Computed values

Compound & System & Theory & Remark & Result \\
\hline
bare Si(001) slab with the (2×1) reconstruction & band of the antisymmetric Ge-H stretch of GeH2 bonded to Ge and Si (one mode per cell) at the reacting site after the step Ge2H6(g) → Ge2H5* + H* (at neighbouring atoms of two dimers in one row (bare Si and bare Si)), 2.4 nm² per periodic cell & rev-vdW-DF2 & the product may have lower forms & harmonic wavenumber 2064 cm^-1 \\
(101)-oriented alpha-cristobalite SiO2 with 4.9 Q3 Si-OH surface sites per nm² & band of the Hf-O stretch of OH bonded to Hf (mixed with the motion of the slab's own bonds; the highest in wavenumber of 3 such; one mode per cell) at the reacting site before the step Hf-O-H* + ZrCl4 → Hf-O-ZrCl3* + HCl (earlier: HfCl4 binds at O-H and loses Cl as HCl, then H2O replaces the grafted group's Cl with OH, releasing HCl (three times)), 1.6 nm² per periodic cell & r2SCAN+rVV10 & such values missed their lab check in r2SCAN+rVV10; less sure, as it couples to atoms that were held & harmonic wavenumber 701 cm^-1; ω_harm (D in place of H) 682 cm^-1 \\